formula & space group & method & calculated energy band gap [eV] \\
\hline
Li2AgBiSe3 & P-1 & G0W0 with spin-orbit coupling & 1.7 \\
Li2GeP2 & Fdd2 & r²SCAN & 1.5 \\
Cs2HgS2 & Pbam, orthorhombic & HSE & 3.3 \\
F3Na & R-3m, rhombohedral & r²SCAN & 2.8 \\
CNb2Si2Th & P4/mmm, tetragonal & r2SCAN+rVV10 & 0.0 \\
CoH6MgNa & F-43m, cubic & HSE & 4.5 \\
O3Rb2Sn2 & Pm-3m, cubic & G0W0 with spin-orbit coupling & 2.9 \\
LaPS3Se & P2_1/c, monoclinic & DD-r2SCANH with spin-orbit coupling & 3.2 \\